Calculated properties

crystal & symmetry & system & expt. & functional & result \\
\hline
intermetallic Sc$_2$HfIn & #123 & - & - & DFT-r2SCAN & lattice parameter along the a axis 3.299 angstrom; unit-cell edge length c 8.376 angstrom; mass per unit volume 6.982 g cm⁻³; avg. NN distance r$_{NN}$ 3.122 angstrom; mean separation ⟨d⟩ between hafnium and its 12 closest neighbors 3.206 angstrom \\
Ti2GaC & R3m & - & - & DFT-r2SCAN & lattice parameter along the a axis 3.059 angstrom; unit-cell edge length c 20.20 angstrom; mass per unit volume 5.402 g cm⁻³; avg. NN distance r$_{NN}$ 2.284 angstrom \\
rocksalt SnAs & #225 & at 4 GPa & SnAs (rock salt, Fm-3m) at ambient pressure: a = 5.725 Å & DFT-PBEsol & lattice parameter along the a axis 5.624 angstrom; mass per unit volume 7.232 g cm⁻³; avg. NN distance r$_{NN}$ 2.812 angstrom; distance from arsenic to the closest atom in its first coordination shell 2.812 angstrom; longest center-to-vertex distance in the As coordination polyhedron 2.812 angstrom; ΔV/V$_0$ -4.751 % \\
intermetallic Ta$_8$MnMo & #2 & at 5 GPa & - & DFT-r2SCAN & lattice parameter along the a axis 5.374 angstrom; lattice constant b 5.380 angstrom; unit-cell edge length c 6.309 angstrom; mass per unit volume 15.93 g cm⁻³; avg. NN distance r$_{NN}$ 2.698 angstrom; distance from manganese to the closest atom in its first coordination shell 2.695 angstrom \\
ZrNb$_2$Si$_2$C$_5$ & #156 & - & - & DFT-r2SCAN & lattice parameter along the a axis 3.289 angstrom; unit-cell edge length c 13.93 angstrom; mass per unit volume 5.003 g cm⁻³; avg. NN distance r$_{NN}$ 1.996 angstrom \\
intermetallic SrCu$_2$Al & #12 & - & - & DFT-r2SCAN & lattice parameter along the a axis 7.430 angstrom; lattice constant b 4.288 angstrom; unit-cell edge length c 5.858 angstrom; mass per unit volume 4.754 g cm⁻³; avg. NN distance r$_{NN}$ 2.612 angstrom; mean separation ⟨d⟩ between strontium and its 14 closest neighbors 3.437 angstrom \\
intermetallic Au$_3$Ag$_2$ & #12 & at 2 GPa & - & DFT-r2SCAN & lattice parameter along the a axis 9.583 angstrom; lattice constant b 2.897 angstrom; unit-cell edge length c 7.093 angstrom; mass per unit volume 15.61 g cm⁻³; avg. NN distance r$_{NN}$ 2.883 angstrom; distance from silver to the closest atom in its first coordination shell 2.882 angstrom \\
CdHOBr & P63mc & +4.5% biaxial strain in the (0001) plane & - & DFT-r2SCAN & lattice parameter along the a axis 3.936 angstrom; unit-cell edge length c 10.07 angstrom; mass per unit volume 5.146 g cm⁻³; avg. NN distance r$_{NN}$ 1.773 angstrom; distance from cadmium to the closest atom in its first coordination shell 2.353 angstrom; longest center-to-vertex distance in the Cd coordination polyhedron 2.353 angstrom \\